DFT results

MoPt (space group P-6m2), on the lattice of MoRu
functional: hybrid DFT (HSE06)
calculated band gap: 0.00 eV

PtSSe (space group R-3m, rhombohedral)
functional: WC
remark: doubtful: the gap is so narrow that the bands may be crossed or inverted
calculated band gap: 0.14 eV

AgSnGaF6 (space group P312), at 20 GPa
functional: hybrid DFT (HSE06)
calculated band gap: 2.89 eV

Zn2SSe (space group P-4m2, tetragonal)
functional: hybrid DFT (HSE06)
calculated band gap: 2.79 eV

Ru2LaZnGe2 (space group P4mm, tetragonal), keeping the MgLaRu2Ge2 lattice
functional: DFT (r2SCAN)
calculated band gap: 0.00 eV

VTlCs2Se4 (space group I-42m, tetragonal), external pressure of 1 GPa
functional: GW (G0W0@r2SCAN)
calculated band gap: 2.96 eV

Al2Fe2La2C (space group C2/m, monoclinic)
functional: HISS
calculated band gap: 0.00 eV

chalcopyrite GaInP2
functional: hybrid DFT (HSE06)
calculated band gap: 2.00 eV
lab value: Ga0.5In0.5P (alloy, F-43m): band gap 1.98 eV

PdTi2 (space group Fmmm, orthorhombic)
functional: hybrid DFT (HSE06)
calculated band gap: 0.00 eV

Au2HfMg (space group Fm-3m, cubic)
functional: WC
calculated band gap: 0.00 eV

Ru5Ge (space group P2/m, monoclinic), under uniaxial strain of +2% in the [010] direction, other dimensions fixed
functional: DFT (LDA)
calculated band gap: 0.00 eV

CuNi4Ta (space group F-43m, cubic)
functional: HISS+SOC
calculated band gap: 0.00 eV

TaLaN2O (space group Fmm2, orthorhombic)
functional: DFT-PBEsol
calculated band gap: 0.83 eV
lab value: TaLaN2O (perovskite): optical gap 2.0 eV (powder, from absorption onset wavelength, diffuse reflectance)

SrTeSO6 (space group R3)
functional: r2SCAN+D3(BJ)-ATM
calculated band gap: 3.09 eV

MnNbTa (space group Ima2, orthorhombic)
functional: WC
calculated band gap: 0.00 eV

BaPO3 (space group R3m, rhombohedral)
functional: RS-DDH
calculated band gap: 3.74 eV